Simulation summary

formula & symmetry & theory & effective mass of electrons in the layer plane [m0] & electron DOS effective mass [m0] & Nc at 300 K [per cm³] & energy separation to the next conduction band [eV] & hole mass [m0] & effective hole mass in the layer plane [m0] \\
\hline
C₄H₄CuN₃O₃ & Pnma, #62 & r²SCAN+rVV10 & 1.9 & 1.8 & 5.9e+19 & 0.14 & 7.2 & 5.4 \\
H1 I3 Li1 & P1̄, #2 & r²SCAN+rVV10 & 2.7 & 3.5 & 1.6e+20 & 2.06 & 1.4 & 1.1 \\